Computed values

| crystal | case | method | remark | result |
|---|---|---|---|---|
| hydrogen interstitial near the heterointerface of an amorphous La$_{2}$O$_{3}$ film on amorphous SiO$_{2}$ | 4.0 Å from interface 1 in a-La$_{2}$O$_{3}$, bonded to 1 O for q = +2 and to 2 La for q = -1 | HSE06 | one site in one model | total spin magnetic moment (q = +1) 0.00 Bohr magnetons; minimum bond length at the H atom (H–O bond), charge state +1 0.983 angstrom; IAO charge of the H atom, charge state +1 0.35 e |
| O vacancy with 2 added H atoms near the monoclinic HfO$_{2}$(001)/amorphous SiO$_{2}$ interface | within monoclinic HfO$_{2}$, 0.7 Å away from interface no. 1 | HSE06 | one site in one model | total spin magnetic moment (q = -1) 1 Bohr magnetons; maximum on-site spin moment from Hirshfeld partitioning, on Hf, charge state -1 0.38 Bohr magnetons |
| oxygen interstitial near the heterointerface of an amorphous Al$_{2}$O$_{3}$ film on amorphous InGaZnO$_{4}$ | 1.5 Å into the amorphous InGaZnO4 from interface 2, bonded to 1 In + 2 O at charge +2, bonded to 1 Al + 1 Ga + 1 In + 1 Zn at charge -2 | HSE06 | one site in one model | total spin magnetic moment (q = +2) 0.00 Bohr magnetons; nearest-neighbor distance of the O atom, to O, charge state +2 1.377 angstrom; IAO charge of the O atom, charge state +2 -0.01 e |
| an O vacancy near the interface of amorphous SiO2 on β-Ga2O3(010) | 0.9 Å into the β-Ga2O3 from interface 1, at a site bonded to 3 Ga | HSE06 | one site in one model | total spin magnetic moment (q = 0) 0.00 Bohr magnetons; shortest distance between Ga atoms on opposite sides of the vacancy, charge state 0 2.58 angstrom |
| Hf on Si's site near the interface of Hf0.5Zr0.5O2/SiO2 on Si(001) | 0.1 Å from interface 2 (first SiO$_{2}$/Hf$_{0.5}$Zr$_{0.5}$O$_{2}$ interface), on the a-Hf$_{0.5}$Zr$_{0.5}$O$_{2}$ side, 4 O in the site's coordination shell | HSE06 | one site in one model | total spin magnetic moment (q = 0) 0.00 Bohr magnetons; minimum bond length at the Hf atom (Hf–O bond), charge state 0 1.908 angstrom; IAO charge of the Hf atom, charge state 0 1.59 e |
| O vacancy with added 2 H near the interface of SiO2 on the polar faces of 4H-SiC | d = 2.6 Å into a-SiO$_{2}$ from interface 1, 4H-SiC(0001) Si face / a-SiO$_{2}$ | HSE06 | one site in one model; its rebonding leaves an atom further out short of a bond | total spin magnetic moment (q = +1) 1 Bohr magnetons; maximum on-site spin moment from Hirshfeld partitioning, on Si, charge state +1 0.58 Bohr magnetons |
| As on Si's site near the interface of pseudomorphic Si0.75Ge0.25 on Si(001) | 2.0 Å into the Si from interface 1, at a site bonded to 4 Si | HSE06 | one site in one model | total spin magnetic moment (q = +1) 0.00 Bohr magnetons; minimum bond length at the As atom (As–Si bond), charge state +1 2.418 angstrom; IAO charge of the As atom, charge state +1 0.02 e |
| a Si vacancy near the interface of SiO2 on Si(001) (model 3) | 2.1 Å into the Si from interface 1, at a site bonded to 4 Si | HSE06 | one site in one model; the defect moves or rebonds away from this site; its rebonding leaves an atom further out short of a bond | total spin magnetic moment (q = -2) 0.00 Bohr magnetons; shortest distance between Si atoms on opposite sides of the vacancy, charge state -2 2.41 angstrom |
| boron interstitial near the heterointerface of an amorphous Al$_{2}$O$_{3}$ film on amorphous InGa$_{3}$Zn$_{2}$O$_{8}$ | 1.4 Å into the amorphous InGa3Zn2O8 from interface 2, bonded to 4 O at charge +3, bonded to 1 Ga + 2 O at charge +1 | HSE06 | one site in one model; the defect moves or rebonds away from this site | total spin magnetic moment (q = +1) 0.00 Bohr magnetons; minimum bond length at the B atom (B–O bond), charge state +1 1.333 angstrom; IAO charge of the B atom, charge state +1 0.24 e |
| O interstitial near the Al$_{2}$O$_{3}$/GaN(0001) interface | 5.9 Å into the GaN from interface 1, the Ga face, (0001), of GaN against Al2O3, bonded to 4 Ga at charge +2, bonded to 3 Ga + 1 N at charge 0 | HSE06 | one site in one model | total spin magnetic moment (q = 0) 0.00 Bohr magnetons; minimum bond length at the O atom (O–N bond), charge state 0 1.433 angstrom; IAO charge of the O atom, charge state 0 -0.50 e |
| As on Ga's site near the interface of Al2O3 on As-terminated In0.5Ga0.5As(001) | 5.4 Å into the In0.5Ga0.5As from interface 2, the lower As-terminated (001) face of In0.5Ga0.5As against Al2O3, at a site bonded to 4 As | HSE06 | one site in one model | total spin magnetic moment (q = -2) 0.00 Bohr magnetons; nearest-neighbor distance of the As atom, to As, charge state -2 2.492 angstrom; IAO charge of the As atom, charge state -2 0.20 e |
| O vacancy close to the o-Hf$_{0.5}$Zr$_{0.5}$O$_{2}$(100)/a-Al$_{2}$O$_{3}$ heterointerface | depth 3.3 Å into o-Hf$_{0.5}$Zr$_{0.5}$O$_{2}$ measured from interface 1, 1 Hf + 2 Zr coordination | HSE06 | one site in one model | total spin magnetic moment (q = -1) 1 Bohr magnetons; minimum cross-vacancy Zr-Hf distance, q = -1 3.10 angstrom; maximum on-site spin moment from Hirshfeld partitioning, on Zr, charge state -1 0.30 Bohr magnetons |
| interstitial Zn near the interface of amorphous Al2O3 on amorphous InGaZn4O7 | 4.0 Å into the amorphous Al2O3 from interface 1, bonded to 5 O at charge +2 | HSE06 | one site in one model | total spin magnetic moment (q = +2) 0.00 Bohr magnetons; minimum bond length at the Zn atom (Zn–O bond), charge state +2 1.983 angstrom; IAO charge of the Zn atom, charge state +2 1.58 e |
| Si vacancy near the interface of nitrided SiO2 on Si0.75Ge0.25(110) strained to Si | 2.7 Å deep in Si$_{0.75}$Ge$_{0.25}$ from interface 1, site coordinated by 2 Ge and 2 Si | HSE06 | one site in one model; its rebonding leaves an atom further out short of a bond | total spin magnetic moment (q = +1) 1 Bohr magnetons; minimum cross-vacancy Si-Ge distance, q = +1 2.40 angstrom; maximum on-site spin moment from Hirshfeld partitioning, on Si, charge state +1 0.46 Bohr magnetons |
| oxygen interstitial near the heterointerface of an amorphous HfO$_{2}$ film on amorphous Al$_{2}$O$_{3}$ | on the a-Al$_{2}$O$_{3}$ side, 0.9 Å from interface 2, bonds: 2 O at charge +2, 2 Al and 2 Hf at charge -2 | HSE06 | one site in one model; the defect moves or rebonds away from this site | total spin magnetic moment (q = -1) 1 Bohr magnetons; minimum bond length at the O atom (O–Al bond), charge state -1 1.754 angstrom; IAO charge of the O atom, charge state -1 -0.83 e; maximum on-site spin moment from Hirshfeld partitioning, on O, charge state -1 0.51 Bohr magnetons |
| one HF molecule on free-standing single-layer 1H-MoS$_{2}$ with two S atoms removed, one from each face, from the closest possible pair of sites | in a dissociated chemisorbed configuration | rev-vdW-DF2 on r2SCAN+rVV10 geometries | one such state, which may not be the lowest | total m$_{spin}$ 2 Bohr magnetons |
| O vacancy with 2 N in place of 2 O beside it near the interface of amorphous HfO2 on monolayer MoS2 | distance from interface 1 into the amorphous HfO$_{2}$: 1.1 Å | HSE06+D3(BJ) | one site in one model; involves a charge at which two N have bonded as N2 or its anion | total spin magnetic moment (q = +4) 0.00 Bohr magnetons |
| a Ga vacancy near the interface of pseudomorphic Al0.25Ga0.75N on GaN(0001) | 6.1 Å into the Al0.25Ga0.75N from interface 2, the N face, (000-1), of GaN against Al0.25Ga0.75N, at a site bonded to 4 N | HSE06 | one site in one model; a broken-symmetry spin state | total spin magnetic moment (q = +1) 0.00 Bohr magnetons; shortest distance between N atoms on opposite sides of the vacancy, charge state +1 3.59 angstrom; maximum on-site spin moment from Hirshfeld partitioning, on N, charge state +1 -0.75 Bohr magnetons |
| In on Si's site near the interface of amorphous SiO2 on amorphous InGaZnO4 | 2.1 Å into the amorphous SiO2 from interface 2, at a site bonded to 4 O | HSE06 | one site in one model | total spin magnetic moment (q = +1) 0.00 Bohr magnetons; minimum bond length at the In atom (In–O bond), charge state +1 1.968 angstrom; IAO charge of the In atom, charge state +1 1.35 e |
| N adatom on a freestanding GaS monolayer | - | HSE06 | the same atoms are lower as another defect; such sites, shapes and spins missed their lab check | total magnetic moment (spin only) in charge state +1 2 Bohr magnetons; shortest N–S bond length, charge state +1 1.54 angstrom; height of nitrogen above the surface atomic plane of the 2D layer (charge state +1) 0.12 angstrom; Bader charge of N for the defect in charge state +1 -1.20 e; total magnetic moment (spin only) in charge state 0 1 Bohr magnetons; shortest N–S bond length, charge state 0 1.60 angstrom |
| an N dangling bond (backed by two Si) with Se in place of the N near the interface of Si3N4 on the polar faces of GaN | 5.4 Å into the amorphous Si3N4 from interface 1, the Ga face, (0001), of GaN against Si3N4 | HSE06 | one site in one model; the defect moves or rebonds away from this site | total spin magnetic moment (q = +2) 0.00 Bohr magnetons; minimum bond length at the Se atom (Se–N bond), charge state +2 1.845 angstrom; IAO charge of the Se atom, charge state +2 0.34 e |
| near-interface V_Si in the HfO$_{2}$/SiO$_{2}$/Si(001) gate stack | at a depth of 7.2 Å in the Si from interface 1, between its upper (001) surface and SiO$_{2}$, site bound to 4 Si | HSE06 | one site in one model | total spin magnetic moment (q = -2) 0.00 Bohr magnetons; shortest distance between Si atoms on opposite sides of the vacancy, charge state -2 2.61 angstrom |
| interstitial O near the interface of amorphous HfO2 on amorphous InGa3Zn2O8 | 6.3 Å into the amorphous InGa3Zn2O8 from interface 1, bonded to 1 Ga + 1 O at charge +1, bonded to 1 Ga + 1 In + 2 Zn at charge -2 | HSE06 | one site in one model; the defect moves or rebonds away from this site; its depth differs with its charge | total spin magnetic moment (q = -1) 1 Bohr magnetons; minimum bond length at the O atom (O–Ga bond), charge state -1 1.902 angstrom; IAO charge of the O atom, charge state -1 -1.00 e; maximum on-site spin moment from Hirshfeld partitioning, on O, charge state -1 0.46 Bohr magnetons |
| S vacancy with added F near the interface of amorphous SiO$_{2}$ on monolayer MoS$_{2}$ | 1.5 Å from interface 1 in monolayer MoS$_{2}$ | HSE06+D3(BJ) | one site in one model | total spin magnetic moment (q = -1) 0.00 Bohr magnetons; minimum bond length at the F atom (F–Mo bond), charge state -1 2.123 angstrom; IAO charge of the F atom, charge state -1 -0.53 e |
| substitutional As_Si near the interface of Si$_{4}$O$_{5}$N$_{2}$ with an Si(001) substrate | interface 2, depth 1.6 Å into a-Si$_{4}$O$_{5}$N$_{2}$, CN(N) = 1, CN(O) = 3 | HSE06 | one site in one model | total spin magnetic moment (q = -1) 0.00 Bohr magnetons; minimum bond length at the As atom (As–O bond), charge state -1 1.795 angstrom; IAO charge of the As atom, charge state -1 1.13 e |
| O-deficient site (V_O) with added S close to the a-HfO$_{2}$/a-In$_{2}$O$_{3}$ interface | distance from interface 1 into the amorphous In$_{2}$O$_{3}$: 2.4 Å | HSE06 | one site in one model; the passivant doesn't stay bonded at the defect | total spin magnetic moment (q = +6) 0.00 Bohr magnetons; minimum bond length at the S atom (S–O bond), charge state +6 1.487 angstrom; IAO charge of the S atom, charge state +6 1.77 e |
| interstitial O near the interface of SiO$_{2}$ with GaN of either polarity | 3.0 Å into the GaN from interface 1, the Ga face, (0001), of GaN against SiO2, bonded to 4 Ga at charge +2, bonded to 3 Ga + 1 N at charge 0 | HSE06 | one site in one model | total spin magnetic moment (q = 0) 0.00 Bohr magnetons; minimum bond length at the O atom (O–N bond), charge state 0 1.438 angstrom; IAO charge of the O atom, charge state 0 -0.50 e |
| H interstitial near the Al$_{2}$O$_{3}$/Al$_{0.25}$Ga$_{0.75}$N(0001) interface | a-Al$_{2}$O$_{3}$ on N-face Al$_{0.25}$Ga$_{0.75}$N(000$\bar{1}$), interface 2, 4.6 Å into the a-Al$_{2}$O$_{3}$, 1 O neighbours for q = +1, 1 Al for q = -1 | HSE06 | one site in one model | total spin magnetic moment (q = -1) 0.00 Bohr magnetons; minimum bond length at the H atom (H–Al bond), charge state -1 1.756 angstrom; IAO charge of the H atom, charge state -1 -0.29 e |
| P vacancy decorated with F near the Al$_{2}$O$_{3}$ on In-terminated InP(001) interface | InP side, 2.0 Å from interface 1, i.e. the upper (001) face of InP with cation termination meeting Al$_{2}$O$_{3}$ | HSE06 | one site in one model | total spin magnetic moment (q = -1) 1 Bohr magnetons; minimum bond length at the F atom (F–In bond), charge state -1 2.114 angstrom; IAO charge of the F atom, charge state -1 -0.57 e; maximum on-site spin moment from Hirshfeld partitioning, on In, charge state -1 0.33 Bohr magnetons |
| oxygen at an interstitial site near the junction of orthorhombic-phase Hf$_{0.5}$Zr$_{0.5}$O$_{2}$(100) and amorphous SiO$_{2}$ | 1.6 Å into the orthorhombic Hf0.5Zr0.5O2 from interface 2, bonded to 2 Hf + 1 O + 1 Zr at charge +2, bonded to 1 Hf + 2 Zr at charge -2 | HSE06 | one site in one model; the defect moves or rebonds away from this site | total spin magnetic moment (q = -2) 0.00 Bohr magnetons; minimum bond length at the O atom (O–Hf bond), charge state -2 1.997 angstrom; IAO charge of the O atom, charge state -2 -0.74 e |
| O vacancy near the SiO$_{2}$/Si$_{0.5}$Ge$_{0.5}$(001) interface, with Si$_{0.5}$Ge$_{0.5}$ strained to Si | 0.4 Å deep in the a-SiO$_{2}$ layer measured from interface 1, bonded to 2 Si | HSE06 | one site in one model | total spin magnetic moment (q = 0) 0.00 Bohr magnetons; shortest distance between Si atoms on opposite sides of the vacancy, charge state 0 3.99 angstrom |
| H interstitial near the amorphous Al$_{2}$O$_{3}$/monolayer WSe$_{2}$ interface | ML WSe$_{2}$, d = 0.4 Å from interface 2, coordinated by 1 O for q = +1 and by 1 Al for q = -1 | HSE06+D3(BJ) | one site in one model | total spin magnetic moment (q = 0) 1 Bohr magnetons; minimum bond length at the H atom (H–Se bond), charge state 0 1.560 angstrom; IAO charge of the H atom, charge state 0 -0.02 e; maximum on-site spin moment from Hirshfeld partitioning, on W, charge state 0 0.57 Bohr magnetons |